First-principles data

Task: estimate the r²SCAN+rVV10 result for Ba2GeTe4 [Ama2].
Answer: average Ba Bader charge 1.42 e, average Ge Bader charge 0.44 e and average Te Bader charge -0.82 e